With r2SCAN+rVV10, we obtain for the reaction HfCl4 → HfCl3* + Cl* at a full inhibitor layer of CF3COOH (bound by CF3COOH → C2O2F3* + ½ H2; 6.3 per nm²) on pristine Ru(0001) (in-plane cell area 1.57 nm²) (remark: the inhibitors move aside, over an unknown barrier) a Hf–Cl distance of the forming or breaking bond in the activated complex of 2.79 Å and a Cl–Ru distance of the forming or breaking bond in the activated complex of 3.92 Å.
Calculations on the reaction HfCl4 → HfCl3* + Cl* at a full inhibitor layer of ethanol (bound by EtOH → C2H5O* + ½ H2; 4.7 per nm²), less one molecule per cell, on pristine Cu(111) (in-plane cell area 1.48 nm²) with r2SCAN+rVV10 (remark: the inhibitors move aside, over an unknown barrier) yield a Hf–Cl distance of the forming or breaking bond in the activated complex of 3.41 Å, a Hf–Cu distance of the forming or breaking bond in the activated complex of 3.30 Å and a Cl–Cu distance of the forming or breaking bond in the activated complex of 2.32 Å.
Calculations on the reaction HfCl4 → HfCl3* + Cl* at a full inhibitor layer of bis(dimethylamino)dimethylsilane (bound by SiMe2(NMe2)2 → SiC4H12N* + C2H6N*; 1.3 per nm²) on pristine W(110) (in-plane cell area 1.48 nm²) with r2SCAN+rVV10 (remark: the inhibitors move aside, over an unknown barrier) yield a Hf–Cl distance of the forming or breaking bond in the activated complex of 2.98 Å and a Cl–W distance of the forming or breaking bond in the activated complex of 2.86 Å.